Computed values

When a neutral V vacancy in α-V2O5 (Pmmn) (28-atom cell) is calculated with DFT (LDA) (remark: doubtful: the moment doesn't fit the electron count, so bands are partly filled on this k-mesh), the net spin moment of the cell is 0.648 μB and the largest spin moment on one atom is 0.374 μB.
We ran DFT-PBEsol on C at the N position (next to 3 Si) in ordered Ge$_{1.5}$Si$_{1.5}$N$_{4}$ (P-6, no. 174) (12.5% C-doped) (remark: doubtful) and found that its net spin moment of the cell is 0.111 μB and its largest spin moment on one atom is 0.042 μB.